Simulation summary

| Formula | Symmetry | Method | Magnetization M [μB/atom] |
|---|---|---|---|
| Mg2PdIn2 | No. 123 | r2SCAN | 0.00 |
| elpasolite Cs2NaBiF6 | No. 225 | HSE06 | 0.00 |
| Ba2CePtO6 | No. 225 | r2SCAN | 0.00 |
| KSCl5 | No. 5 | HSE06 | 0.00 |
| GaAsBr | No. 164 | r²SCAN+rVV10 | 0.00 |
| Ca2PbMoO6 | No. 7 | r2SCAN | 0.00 |
| CsTl3I4 | No. 65 | r²SCAN+rVV10 | 0.00 |
| Mg3Ga | No. 221 | r2SCAN | 0.00 |